- gallium impurity at the CSL Σ7 (21-30)[0001] symmetric tilt boundary in close-packed hexagonal ruthenium, one solute atom per 0.61 nm²: RPBE (remark: the same calculation in r2SCAN missed its lab check) segregation energy from a substitutional site in bulk Ru (negative if bound) (most stable site) -0.81 eV